Computed values

gaseous AsF2Cl (name: chlorodifluoroarsine) was studied in binary-encounter-Bethe (BEB) theory on G0W0 levels//ωB97X-D3(BJ) (remark: not checked against measurements), where its position of the maximum in the electron ionisation cross-section equals 87 eV.
Within binary-encounter-Bethe (BEB) theory on G0W0 levels//ωB97X-D3(BJ), gaseous AlCl(SMe) (name: chloro(methanethiolato)aluminium) (remark: not checked against measurements) is found to have an electron-impact ionisation rate coefficient for Maxwellian electrons at kT = 2 eV of 6.1e-16 m³/s, an electron-impact ionisation rate coefficient for Maxwellian electrons at kT = 3 eV of 4.3e-15 m³/s, an electron-impact ionisation rate coefficient for Maxwellian electrons at kT = 5 eV of 2.5e-14 m³/s and an electron-impact ionisation rate coefficient for Maxwellian electrons at kT = 10 eV of 1.1e-13 m³/s.
Al-doped cubic ZnS (F-43m) with 3.12% of the Zn sites substituted (8.0×10²⁰ cm⁻³) (periodic array of neutral dopants, at the undoped r2SCAN lattice, no spin-orbit coupling) was studied in HSE06 on r2SCAN geometries (remark: this method missed its lab check), where its increase in the optical gap ΔE_g,opt (undoped host, rigid bands, equal electron density) equals 1.133 eV, its m*_e,opt of the undoped host in the RBA at matched carrier density equals 0.428 m_e and its rigid-band unscreened plasma energy of the pristine host at equal electron density equals 1.60 eV.
Within DFT (LDA), ZrO2:Ga (Pca2₁, 6.25% cation-site substitution, 1.56% of O sites vacant for charge balance) ((001) film at 0% biaxial strain, one quasi-random Zr30Ga2O63 cell, uniform polarization reversal with oxygen crossing the cation planes, through Pbcm) (remark: not checked against measurements) is found to have a ferroelectric switching energy barrier of 125.3 meV per formula unit, an energy of the polarization-reversed state with respect to the starting state, for a fixed dopant arrangement of 9.8 meV per formula unit and a P_s = ΔP/2 along the c axis of 71.2 μC cm⁻².